Au₈Ag₃Ga₂ in Cmmm, neutral antisite gallium on the gold sublattice (9-fold site), 26-atom cell
functional: hybrid DFT (HSE06)
density of states within about 0.4 eV of the Fermi energy: 0.278 states/eV per atom